defect chalcopyrite zinc thiogallate (I-4, no. 82) by an optimally tuned hybrid (PBE-based, with a spin-orbit correction) => theoretical excess of the least direct gap over the band gap, by the optimally tuned hybrid 0.00 eV
AlNaS2 (R-3m, no. 166) by an optimally tuned hybrid (PBE-based) => theoretical excess of the least direct gap over the band gap, by the optimally tuned hybrid 0.57 eV, tuned share of exact exchange at short range 33.3 %, spread of the Wannier function that it's tuned on 2.01 Å²
LiMgF3 (R3c) by an optimally tuned hybrid (PBE-based) => theoretical excess of the least direct gap over the band gap, by the optimally tuned hybrid 0.00 eV, tuned share of exact exchange at short range 47.8 %, spread of the Wannier function that it's tuned on 0.56 Å²
Be3(AsO4)2·2H2O (C2/c, no. 15) by an optimally tuned hybrid (PBE-based, with a spin-orbit correction) => theoretical excess of the least direct gap over the band gap, by the optimally tuned hybrid 0.00 eV
HgSrO2 (R-3m, no. 166) by an optimally tuned hybrid (PBE-based, with a spin-orbit correction) => theoretical excess of the least direct gap over the band gap, by the optimally tuned hybrid 0.22 eV
NbLi2KO4 (P3_121, no. 152) by an optimally tuned hybrid (PBE-based, with a spin-orbit correction) => theoretical excess of the least direct gap over the band gap, by the optimally tuned hybrid 0.17 eV
dolomite calcium magnesium carbonate by an optimally tuned hybrid (PBE-based) => theoretical excess of the least direct gap over the band gap, by the optimally tuned hybrid 0.53 eV, tuned share of exact exchange at short range 36.6 %, spread of the Wannier function that it's tuned on 1.61 Å²
gallium oxyhydroxide (Cm, no. 8) by an optimally tuned hybrid (PBE-based, with a spin-orbit correction) => theoretical excess of the least direct gap over the band gap, by the optimally tuned hybrid 0.04 eV
Na5VO4F2 (P21) by an optimally tuned hybrid (PBE-based) => theoretical excess of the least direct gap over the band gap, by the optimally tuned hybrid 0.03 eV, tuned share of exact exchange at short range 25.9 %, spread of the Wannier function that it's tuned on 1.00 Å²
Li2ZnSiO4 (Pmn21) by an optimally tuned hybrid (PBE-based, with a spin-orbit correction) => theoretical excess of the least direct gap over the band gap, by the optimally tuned hybrid 0.04 eV
Ga4TlAsP4 (I-4, no. 82) by an optimally tuned hybrid (PBE-based, with a spin-orbit correction) => theoretical excess of the least direct gap over the band gap, by the optimally tuned hybrid 0.00 eV
LaCs2IO6 (Fm-3m, no. 225) by an optimally tuned hybrid (PBE-based, with a spin-orbit correction) => theoretical excess of the least direct gap over the band gap, by the optimally tuned hybrid 0.03 eV
KSr2I4Br (I4/mcm) by an optimally tuned hybrid (PBE-based, with a spin-orbit correction) => theoretical excess of the least direct gap over the band gap, by the optimally tuned hybrid 0.00 eV
Pb3BaF8 (Pm, no. 6) by an optimally tuned hybrid (PBE-based, with a spin-orbit correction) => theoretical excess of the least direct gap over the band gap, by the optimally tuned hybrid 0.21 eV
NaClO4·H2O (Pna2_1, no. 33) by an optimally tuned hybrid (PBE-based) => theoretical excess of the least direct gap over the band gap, by the optimally tuned hybrid 0.03 eV, tuned share of exact exchange at short range 47.1 %, spread of the Wannier function that it's tuned on 2.58 Å²
Be3SrO4 (P-62c, no. 190) by an optimally tuned hybrid (PBE-based, with a spin-orbit correction) => theoretical excess of the least direct gap over the band gap, by the optimally tuned hybrid 0.00 eV